Computed values

## [Ge(C₆H₅O)(OH)₅]2- in aqueous media, octahedral, singlet, ligand bound by 1 phenolic O; ligand, in any protonation state: phenolate
B3LYP-D4/C-PCM with 12 explicit outer waters results
mean Ge–O(phenolic) bond length: 1.952 Å
mean germanium–oxygen distance for coordinated OH⁻: 1.912 Å
hydrogen-bond number N_HB (donor: solute, acceptor: outer waters): 3
number of solute–outer water hydrogen bonds with the solute as acceptor: 10